According to DFT-HSE06, Hf substituting for Ti in TiRh4Zn2Al in P4/mmm (1 in 4) has a substitution energy of -0.14 eV.
According to optB88-vdW, tantalum replacing yttrium in YB6 in Pm-3m (site fraction 1/4) (remark: doubtful: it includes the strain energy of another functional's geometry) has a substitution energy of 4.54 eV.
At the MACE-MPA-0+D3(BJ) (machine-learned potential) level, magnesium replacing lithium (site 2 of 2) in hexagonal LiO in P6_3/mmc (site fraction 1/16) shows a substitution energy of -0.94 eV.
According to r2SCAN+SOC, lanthanum replacing barium in BaAg2Sb2 in Cmme (site fraction 1/6) (remark: doubtful: it includes the strain energy of another functional's geometry) has a substitution energy of 0.17 eV.
At the DFT-PBEsol level, antimony replacing tellurium in Hg2SeTe in I-42d (site fraction 1/8) shows a substitution energy of 0.86 eV.
According to DFT (LDA), cadmium replacing aluminum in Ta2AlC MAX phase (site fraction 1/8) (remark: doubtful: it includes the strain energy of another functional's geometry) has a substitution energy of 0.91 eV.
At the SevenNet-l3i5 (machine-learned potential) level, zinc replacing antimony in a sheet of SbBO3 (site fraction 1/6) shows a substitution energy of 1.40 eV.
At the DFT-HSE06 level, selenium replacing phosphorus (site 2 of 4) in In4GaP4Sb in Cm (site fraction 1/12) shows a substitution energy of 0.31 eV.
According to DFT-HSE06, zinc replacing aluminum in MgLa3Al2 in P4/mmm (site fraction 1/8) (remark: doubtful: it includes the strain energy of another functional's geometry) has a substitution energy of 0.12 eV.
At the DFT-HSE06 level, cobalt replacing nickel (14-fold site) in Ni2Ge in P6_3/mmc (site fraction 1/24) shows a substitution energy of 1.11 eV.
According to DFT-HSE06, sulfur replacing fluorine in LaInF6 in Fm-3m (site fraction 1/24) (remark: doubtful: it includes the strain energy of another functional's geometry) has a substitution energy of 5.20 eV.
According to DFT-HSE06, In substituting for Ge in Cu2GeS3 in Cmc21 (1 in 6) (remark: doubtful: it includes the strain energy of another functional's geometry) has a substitution energy of 0.10 eV.
According to DFT-r2SCAN, arsenic replacing silicon (next to 5 Ni, 2 Pd and 2 Pt) in PtPd2Ni5Si4 in Pm (site fraction 1/8) has a substitution energy of 1.04 eV.
At the SevenNet-l3i5 (machine-learned potential) level, Au substituting for Pd in RhPdGa in I4mm (1 in 9) (remark: doubtful: it relaxed to a cell whose proportions differ from the given one's by over 8%) shows a substitution energy of 0.16 eV.
According to r2SCAN+SOC, Cl substituting for Te in Zr6CuTe2 in P31m (1 in 12) (remark: doubtful: it includes the strain energy of another functional's geometry) has a substitution energy of 1.46 eV.
At the DFT-PBEsol level, strontium replacing sodium in double perovskite Cs2NaYbCl6 (site fraction 1/4) (remark: doubtful) shows a substitution energy of -3.93 eV.
According to DFT-HSE06, copper replacing zinc (site 1 of 2) in Cd3ZnS4 in P3m1 (site fraction 1/6) (remark: doubtful: it includes the strain energy of another functional's geometry) has a substitution energy of 1.96 eV.
According to DFT-r2SCAN, cadmium replacing indium (site 2 of 2) in Mg5In4Ga in P4/mmm (site fraction 1/16) has a substitution energy of 0.10 eV.
At the DFT-HSE06 level, gold replacing magnesium in SrMg2H6 in P4/mmm (site fraction 1/8) (remark: doubtful: it includes the strain energy of another functional's geometry) shows a substitution energy of 2.94 eV.
At the AM05 level, Ge substituting for Mo (site 1 of 2) in MoN in P63/mmc (1 in 16) (remark: doubtful: it includes the strain energy of another functional's geometry) shows a substitution energy of 3.19 eV.
At the DFT-HSE06 level, lithium replacing zinc in MgTiZn2 in P4/mmm (site fraction 1/16) shows a substitution energy of 0.69 eV.
At the DFT-HSE06 level, indium replacing aluminum (site 1 of 2) in Ga3Al4P7 in Imm2 (site fraction 1/8) (remark: doubtful: it includes the strain energy of another functional's geometry) shows a substitution energy of 0.91 eV.
At the DFT-r2SCAN level, phosphorus replacing oxygen (next to 1 Ti) in K2Ti2O5 in C2/m (site fraction 1/20) shows a substitution energy of 5.80 eV.
According to DFT-PBEsol, copper replacing gold in AuAg2Sn in I-4m2 (site fraction 1/8) has a substitution energy of 0.52 eV.
At the PET-OMAD-S (machine-learned potential) level, tin replacing niobium in Nb3Te4 in P6_3/m (site fraction 1/12) shows a substitution energy of 2.13 eV.
At the DFT-HSE06 level, zinc replacing vanadium in L12 VCo3 (site fraction 1/8) shows a substitution energy of 1.24 eV.
At the DFT-r2SCAN level, Mn substituting for Mo in D019 MoCo3 in P63/mmc (1 in 6) shows a substitution energy of 0.21 eV.
According to DFT-HSE06, Al substituting for B (site 1 of 3) in Nb2B3 in C2/c (1 in 30) has a substitution energy of 3.64 eV.
At the PET-OMat-S (machine-learned potential) level, Mo substituting for Pb in rock-salt PbSe in Fm-3m (1 in 16) shows a substitution energy of 2.39 eV.
At the MACE-MPA-0 (machine-learned potential) level, chromium replacing molybdenum (next to 3 S and 3 Se) in TaMoS3Se in P1 (site fraction 1/4) (remark: doubtful: it includes the strain energy of another functional's geometry) shows a substitution energy of 0.80 eV.
According to DFT-HSE06, arsenic replacing sulfur (site 4 of 6) in CdS in Cm (site fraction 1/24) (remark: doubtful: it includes the strain energy of another functional's geometry) has a substitution energy of 2.56 eV.
According to SCAN+rVV10, Al substituting for Si in SiBiSe3 in R-3 (1 in 6) (remark: doubtful: it includes the strain energy of another functional's geometry) has a substitution energy of -0.13 eV.